First-principles data

Within r2SCAN, monoclinic Y-Ga-Pb compound Y₅Ga₂Pb₁₃ (Pm, No. 6) is found to have a net magnetic moment of 0.00 μB/atom. hexagonal sodium zinc tin antimonide NaZnSnSb (P6₁, No. 169) was studied in r2SCAN, where its net magnetic moment equals 0.00 μB/atom. rhombohedral thallium tantalum oxide TlTaO₃ (R-3, No. 148) was studied in HSE06, where its net magnetic moment equals 0.00 μB/atom. Within r2SCAN, orthorhombic stannous selenide (SnSe) (Pbca, No. 61) is found to have a net magnetic moment of 0.00 μB/atom. Within r2SCAN, Ca4TlPb3 (Im-3m) is found to have a net magnetic moment of 0.00 μB/atom. tetragonal beryllium nickel oxide Be₂NiO₃ (P4₂/mmc, No. 131) was studied in r2SCAN, where its net magnetic moment equals 0.00 μB/atom. rhombohedral magnesium carbodiimide (MgCN₂) (R-3m, No. 166) was studied in r2SCANh, where its net magnetic moment equals 0.00 μB/atom. cubic Sm-Au-Bi compound Sm₃Au₃Bi₄ (I-43d, No. 220) was studied in r2SCAN (remark: 4f moments left out), where its net magnetic moment equals 0.00 μB/atom. orthorhombic Al₂Be₂CSe₂S (Pmm2, No. 25) was studied in r2SCAN, where its net magnetic moment equals 0.00 μB/atom. Within r2SCAN, cubic calcium iridium oxide Ca₄Ir₆O₁₉ (I23, No. 197) is found to have a net magnetic moment of 0.00 μB/atom. rhombohedral gallium monosulfide (GaS) (R3m, No. 160) was studied in HSE06+D3, where its net magnetic moment equals 0.00 μB/atom. tetragonal ordered In₀.₅Al₁.₅S₃ (I4₁/amd, No. 141) was studied in HSE06, where its net magnetic moment equals 0.00 μB/atom. monoclinic RuO₂H (P2₁/c, No. 14) was studied in r2SCAN, where its net magnetic moment equals 0.00 μB/atom. Within r2SCAN, orthorhombic CoSbTe (Pmn2₁, No. 31) is found to have a net magnetic moment of 0.00 μB/atom. Sc4ZrN4 (I4/m) was studied in r2SCAN, where its net magnetic moment equals 0.00 μB/atom. orthorhombic magnesium iron fluoride MgFe₂F₆ (Pnnm, No. 58) was studied in r2SCAN+U, where its net magnetic moment equals 0.00 μB/atom. triclinic SbAs₉Cl₂₆ (P1, No. 1) was studied in rev-vdW-DF2, where its net magnetic moment equals 0.00 μB/atom. tetragonal YSiS (P4/nmm, No. 129) was studied in r2SCAN, where its net magnetic moment equals 0.00 μB/atom. rhombohedral ordered Mg₀.₈Cd₀.₂Zn₃Cu₃Ag (R-3m, No. 166) was studied in r2SCAN, where its net magnetic moment equals 0.00 μB/atom. SnB2O3F2 (P31m) was studied in rev-vdW-DF2, where its net magnetic moment equals 0.00 μB/atom. Fe2OF3 (Amm2) was studied in r2SCAN+U, where its net magnetic moment equals 0.17 μB/atom. Within r2SCAN, rhombohedral strontium lanthanum carbide SrLa₂C₆ (R-3m, No. 166) is found to have a net magnetic moment of 0.00 μB/atom. tetragonal tantalum cobalt indium antimonide Ta₂Co₂InSb (P-4m2, No. 115) was studied in r2SCAN+rVV10, where its net magnetic moment equals 0.00 μB/atom. orthorhombic ordered LiIn₀.₅Al₀.₅ (Pmma, No. 51) was studied in r2SCAN, where its net magnetic moment equals 0.00 μB/atom.